Calculated properties

PBEsol predicts that Cu2CdGeS2Se2 in Fmm2 has a bulk modulus of 73 GPa.
PBEsol gives tetragonal Cr3V2 in I4/mmm ((110) in-plane biaxial strain of +1%, no out-of-plane cell relaxation) (remark: without LO-TO splitting) a top optical phonon of 328 cm-1.